Simulation summary

the reaction cyclo[CCCHCHCHCH]* → CCHCHCHCHC* on Si-terminated TiSi(210) (axes b < c < a) by RPBE//rev-vdW-DF2 -> forward barrier E$_a$,fwd, referenced to the adsorbed reactant 1.28 eV
Sr-doped, O-deficient anatase TiO$_2$ (1 Sr_Ti + 1 V_O in 8 f.u.), minimum-energy configuration among those examined, no residual stress, sp. gr. P1, anatase parent-cell axes (a ≤ b), monodomain at constant strain and 0 K by DFT (LDA) (remark: the same calculation in r2SCAN+rVV10 missed its lab check; the anatase cell is probably only metastable; the anatase cell is partly reconstructed) -> orientationally averaged static dielectric constant 22.9, ε$_a$(0) 29.6, b-axis static dielectric constant 18.3, ε$_c$(0) 20.8
otherwise hydrogen-terminated Si(111) surface, reaction Cl* + H* → HCl(g) (recombinative desorption) at two neighbouring top atoms (Si-Cl and Si-H), lateral cell area of 1.15 nm² by RPBE//r2SCAN+rVV10 (remark: not checked against measurements) -> ΔE to the non-interacting products (reaction energy) 2.77 eV, reaction energy ΔE before by-product desorption, products adsorbed 2.88 eV, desorption energy E$_{des}$ (gaseous product) -0.11 eV
Ga$_2$O$_3$ with an amorphous structure, Ga atom (bonded to 5 O at 1.91 to 2.09 Å), defect-free quenched configuration #1 by LAK on r2SCAN geometries (remark: such values missed their lab check; a learned potential made the glass) -> ⁷¹Ga NMR quadrupolar coupling parameter C_Q -19.0 MHz
amorphous Ga-Zn oxide (Ga:Zn = 1:2), O atom (bonded to 1 Ga and 2 Zn; 3.54 Å from the defect) at interstitial H (charge -1; as a hydroxyl; nearest metals Zn at 2.5 Å, Zn at 2.7 Å, Zn at 2.8 Å, Ga at 2.9 Å and Ga at 3.0 Å) by DFT (r2SCAN) (remark: not checked against measurements; a learned potential made the glass; it may ionize in a larger cell; metals trap two of the electrons, and in HSE06 such forms are almost never as stable as charge +1; without the cell's charged background, about 0.2 eV higher per unit of positive charge; with the core hole its sign may differ) -> initial-state oxygen 1s core-electron binding energy minus its mean value in the film without defects -0.30 eV, initial-state chemical shift of the O 1s XPS binding energy from the same atom's defect-free value -0.09 eV
wurtzite AlN doped with 8.33% B on the cation sites, film orientation (0001), biaxial strain -2%, one Al$_{44}$B$_4$N$_{48}$ SQS, switching path: uniform, via layered hexagonal by r2SCAN+rVV10 (remark: not checked against measurements) -> energy barrier for polarization reversal 527.4 meV per formula unit, energy of the switched state relative to the initial state, with the dopant sites unchanged 0.0 meV per formula unit
(101) surface of α-cristobalite SiO$_2$ with 4.9 Q³ silanols/nm², band of the bend of OH bonded to Si (the 3rd highest in wavenumber of 3 such; 3 modes per cell) at the reacting site before the step Hf-O-H* + ZrCl4 → Hf-O-ZrCl3* + HCl (earlier: HfCl4 binds at O-H and loses Cl as HCl, then H2O replaces the grafted group's Cl with OH, releasing HCl (three times)), A$_{cell}$ = 1.6 nm² by DFT-PBEsol (remark: such values missed their lab check in r2SCAN+rVV10; less sure, as it couples to atoms that were held) -> intensity-weighted band centre (harmonic) 892 1/cm
cubic diamond (C), Ni$_{\mathrm{i}}$, ground-state configuration along the migration path by DFT-PBEsol (remark: the same calculation in r2SCAN missed its lab check) -> lowest principal value of the force dipole tensor at defect charge q = 0 (positive when it dilates the crystal) 26.0 eV, second-largest principal component of the elastic dipole tensor for charge state 0 (positive if the defect expands the lattice) 51.5 eV, elastic dipole tensor, max. principal value (q = 0, > 0 for expansion) 51.5 eV
monoclinic HfO2 (P21/c), Co on Hf's site, charge -2, spin 3/2, about C1 symmetry by r2SCAN on HSE06 geometries -> total spin population on the Co atoms 2.71 electrons, total spin population on the Hf atoms 0.02 electrons, total spin population on the O atoms 0.28 electrons
SiF/Pt(111), lateral cell area: 1.29 nm² by RPBE//rev-vdW-DF2 (remark: the surface itself rearranges; at best metastable in rev-vdW-DF2; may be far too high, as forms that rebuild the surface were set aside) -> Ē_f per adsorbate (θ = 9.3 nm⁻², zero of energy: HF(g), SiH$_4$(g), H$_2$(g)) -2.20 eV, Ē_f per adsorbate (θ = 10.1 nm⁻², zero of energy: HF(g), SiH$_4$(g), H$_2$(g)) -2.03 eV
low-density a-InGaZnO$_4$ model with ρ = 5.24 g·cm⁻³, O atom (neighbours Ga at 1.84 Å (which has 3 O), Ga at 1.88 Å (4 O), Zn at 2.06 Å (4 O); 2.85 Å from the defect) at an O vacancy (charge +1; the missing O was bonded to 1 Ga and 2 Zn; nearest metals Ga at 1.8 Å, Zn at 2.0 Å, Zn at 2.2 Å, Zn at 3.0 Å and Ga at 3.6 Å) by LAK on r2SCAN geometries (remark: a learned potential made the glass; this form is never the stable one in HSE06) -> spin-up minus spin-down s-electron count in the atomic PAW sphere 0.006 electrons, atomic p spin population (PAW sphere) 0.034 electrons
gas-phase dissociative electron attachment e⁻ + Ru(CO)3(py) → Ru(CO)2(py)⁻ + CO, py: pyridine by PBE0-D3(BJ)//ωB97X-D3(BJ) (remark: not checked against measurements) -> thermodynamic threshold energy at 0 K 0.63 eV
aqueous equilibrium [HfF4(H2O)2] + F⁻ ⇌ [HfF5(H2O)2]⁻ by DLPNO-CCSD(T)/CBS//B3LYP-D4 plus ωB97M-V/SMD solvation with no outer waters (remark: the same calculation in ωB97M-V/SMD missed its lab check; the method's mean absolute error on like measurements is 9.5 log units) -> decadic logarithm of the complexation constant at 25 °C 15.8
A-type La$_2$O$_3$, C$_{\mathrm{O}}$, -2 charge state, on the 6-fold coordinated O site (O–La = 2.73 Å) by DFT (r2SCAN) -> mean Bader charge on 6 La atoms at 2.7 Å from the defect centre 1.98 e, mean Bader charge on 6 O atoms at 3.2 Å from the defect centre -1.36 e, mean Bader charge on 3 O atoms at 4.0 Å from the defect centre -1.44 e
bare (010) surface of NiSi (space group Pnma, b < a and b < c), N atom (bonded to H and 2 C, and to Si of the surface) of intact adsorbed HNMe2, areal coverage of 0.89 per square nanometer by PBEsol ΔSCF on r2SCAN+rVV10 geometries (remark: its lab check passed, but had no case like this; the thin slab distorts; the surface is metastable, as it has a lower form) -> BE(N 1s) relative to the Fermi edge with single-line experimental calibration 401.05 eV
AlNi (Pm$\bar{3}$m, #221), Mg diffusion via vacancies, occupying the Al lattice site, associated with a missing Al atom by PBEsol on r2SCAN geometries (remark: not checked against measurements; an upper bound; activation energies built on it missed their lab check) -> migration energy for three-dimensional diffusion 2.07 eV, E$_{saddle}$,max (solute hops) − E$_{min}$ (solute–vacancy pair) 1.66 eV
Si$_{0.5}$Ge$_{0.5}$(100)(2×1) surface with one hydrogen atom bonded to each end of every dimer, C atom (in C5H13AlO; bonded to 3 H and Al; one of 2 alike) of reacted AlMe2(OiPr) (inserted into a surface Ge-Si bond), areal coverage of 0.82 per square nanometer by r2SCAN ΔSCF on r2SCAN+rVV10 geometries (remark: not checked against measurements; one random arrangement of the alloy; other products may be lower) -> ΔE$_B$(C 1s) relative to gaseous Me2AlOiPr (reference C bound to 3 H and Al) -1.57 eV, initial-state part of the C 1s shift (relative to C bonded to 3 H and Al in gaseous AlMe2(OiPr)) 0.02 eV, final-state (screening) part of the C 1s shift (relative to C bonded to 3 H and Al in gaseous AlMe2(OiPr)) -1.59 eV
silicon-rich hydrogenated amorphous silicon nitride (SiN:H) with 13% H (modelled as Si52N56H16), reaction Si-H + H2O → Si-OH + H2 of one molecule with one Si-H bond, at one 1.49 Å bond picked for a low transition state and for a low product, with the attacked Si bonded to 2 H and 2 N, and the leaving H to 1 Si by r2SCAN+rVV10 (remark: not checked against measurements; the glass is a bond-switching model) -> reactant complex energy with respect to the isolated molecule and the empty glass -0.52 eV
gas-phase dissociative ionization e⁻ + ZrCp(NMe2) → ZrCp⁺ + NMe2 + 2 e⁻ by PBE0-D3(BJ)//ωB97X-D3(BJ) (remark: not checked against measurements) -> thermodynamic threshold energy at 0 K 9.12 eV
adlayer of Me-amd on Al-terminated RuAl(100), 1.61 nm² cell, Me-amd: N,N'-dimethylacetamidinate by optB88-vdW//rev-vdW-DF2 (remark: not checked against measurements; at best metastable in rev-vdW-DF2; a forced packing, past saturation) -> Ē_f per adsorbate (θ = 5.0 nm⁻², zero of energy: CH$_4$(g), NH$_3$(g), H$_2$(g)) 3.46 eV
amorphous InGaZnO_x (In/Ga/Zn molar ratio 2/3/1), In atom (bonded to 6 O; 3.90 Å from the defect) at interstitial H (charge -1; as H on metal; nearest metals In at 1.8 Å, In at 2.1 Å, Ga at 2.9 Å, In at 3.0 Å and Ga at 3.4 Å) by HSE06 on r2SCAN geometries (remark: such values missed their lab check, which had only other elements; a learned potential made the glass; usually not the lowest form at this charge; the sign means little, as η is near 1) -> ¹¹⁵In C_Q -246 MHz
H interstitial in amorphous In-Zn-O (In:Zn = 5:1), 174-atom cell, configuration 6 by HISS (remark: a learned potential made the glass; not checked against measurements) -> (+1/-1) transition level below the conduction band minimum (most stable site for each charge state, hydride only for charge -1) -0.90 eV, depth of the thermodynamic transition level ε(+1/-1) below the CBM, using the most stable site for each charge -0.90 eV
CH$_2$ on an otherwise clean Mo(110) surface, 0.89 intact molecules per nm² by rev-vdW-DF2 (remark: the same calculation in r2SCAN+rVV10 missed its lab check) -> E$_{ad}$ (negative values indicate attraction to the surface) -4.90 eV
calcium-doped Hf$_{0.5}$Zr$_{0.5}$O$_2$ in the polar Pca2_1 phase, Ca on 3.12% of cation sites with compensating V_O on 1.56% of O sites, (001) film, +2% biaxial strain, Zr$_{16}$Hf$_{15}$CaO$_{63}$ SQS cell, single domain, axis 1 = long axis, axis 3 ∥ P (fluorite reference) by DFT-PBEsol (remark: not checked against measurements) -> piezoelectric stress coefficient e$_{33}$ -1.91 C m⁻², piezoelectric stress coefficient e$_{31}$ -2.60 C m⁻², piezoelectric stress coefficient e$_{32}$ -1.86 C m⁻², piezoelectric stress coefficient e$_{15}$ -0.52 C m⁻², piezoelectric stress coefficient e$_{24}$ 0.50 C m⁻²
pair of neutral Mg and V atoms in vacuum, zero of energy at infinitely separated atoms, lowest electronic state obtained by scalar-relativistic CCSD(T) (remark: not checked against measurements) -> pair interaction energy at an interatomic distance of 2.2 Å 0.701 eV, pair interaction energy at an interatomic distance of 2.4 Å 0.163 eV, pair interaction energy at an interatomic distance of 2.6 Å -0.061 eV
second intermediate in the aqueous cleavage of the Si-N bond of Si(NHSiH3)(OSiH3)(OH)-NHSiH3 (a cluster model of silicon oxynitride) by water, 3 further explicit waters, in pure water, associative path; at this point: adduct by ωB97M-V/SMD//B3LYP-D4 -> WBI(Si–N_leaving) 0.35, intrinsic atomic orbital partial charge on the central silicon atom 1.80 e, IAO charge on the leaving N -0.93 e
gaseous SnH2(NH2), name: amidodihydridotin by binary-encounter-Bethe (BEB) theory on Hartree-Fock orbitals with an ωB97M-V threshold (remark: not checked against measurements) -> peak electron-impact TICS 7.61 Å², incident electron energy at maximum ionization cross section 62 eV
the reaction WCl5(g) + 9/2 SiH3N(CH3)2(g) → WSi2(s) + 9/2 HN(CH3)2(g) + 5/2 SiCl2(g) + 9/2 H2(g) by rev-vdW-DF2 (remark: this method missed its lab check, putting depositions too far uphill) -> electronic energy of reaction 0.07 eV, Gibbs free energy change at 200 °C for gaseous reactants and products each at 1 bar -3.43 eV, Gibbs free energy change at 300 °C for gaseous reactants and products each at 1 bar -4.15 eV, Gibbs free energy change at 400 °C for gaseous reactants and products each at 1 bar -4.87 eV
gas-phase reaction BMe2(OCH2CF3) → BMe2 + OCH2CF3 by a collision-limit estimate on ωB97M-V//PBE0-D3(BJ) (remark: not checked against measurements) -> maximum possible log10 k∞ at 200 °C, k∞ in s⁻¹ -43.5, maximum possible log10 k∞ at 300 °C, k∞ in s⁻¹ -32.3, maximum possible log10 k∞ at 400 °C, k∞ in s⁻¹ -24.5
diamond-cubic Ge (Fd$\bar{3}$m, #227), V$_{\mathrm{Ge}}$-P$_{\mathrm{Ge}}$, at the measured lattice, charge -3, atom: Ge with 5 Ge at 2.50 to 3.22 Å, 2.0 Å from the defect by r2SCAN ΔSCF (remark: such values missed their lab check; one k-point can split like atoms by about 0.3 eV) -> binding-energy shift of the Ge 2p photoemission peak from its position in the defect-free material -1.24 eV, initial-state component of the germanium 2p XPS chemical shift, referenced to the defect-free host -1.24 eV, final-state contribution to the Ge 2p core-level shift relative to the perfect crystal 0.00 eV
pair of neutral Mg and Ba atoms in vacuum, lowest unrestricted SCF solution located by scalar-relativistic LDA (remark: unlike r2SCAN's) -> net number of unpaired spins at a separation of 0.45 Å 0.00, net number of unpaired spins at a separation of 0.8 Å 2, net number of unpaired spins at a separation of 0.9 Å 2, net number of unpaired spins at a separation of 1 Å 2, net number of unpaired spins at a separation of 3.25 Å 0.00
gaseous Al(CF3)2, name: bis(trifluoromethyl)aluminium by binary-encounter-Bethe (BEB) theory on Hartree-Fock orbitals with an ωB97M-V threshold (remark: not checked against measurements) -> total electron-impact ionization cross section at 10 eV 0.105 Å², total electron-impact ionization cross section at 12 eV 0.320 Å², total electron-impact ionization cross section at 15 eV 0.701 Å², total electron-impact ionization cross section at 20 eV 1.68 Å², total electron-impact ionization cross section at 30 eV 4.77 Å², total electron-impact ionization cross section at 50 eV 8.42 Å²